[DFT (r2SCAN)] KRh(CN)2 (Amm2): density = 3.22 g/cm³, cohesive energy = 5.42 eV/atom
[DFT (r2SCAN)] HfTaSi (Pnma): volume = 17.5 Å³ per atom
[DFT (r2SCAN)] MnFe2B3 (C2): volume = 8.2 Å³ per atom
[DFT-PBE] YHfNbO6 (Cc): volume = 12.2 Å³ per atom
[r2SCAN+U] Mn5O8 (C2/m) (remark: the magnetic order is undecided): lead of parallel spins over the best other order = 1 meV per magnetic atom
[hybrid DFT (HSE06)] Rb2LiCl3 (Cmcm): computed band gap = 6.58 eV
[DFT (r2SCAN)] La2MoO6 (P21/c): energy of formation = -3.08 eV per atom
[DFT-PBE] Cs2SrSn4 (Cmcm): volume = 50.4 Å³ per atom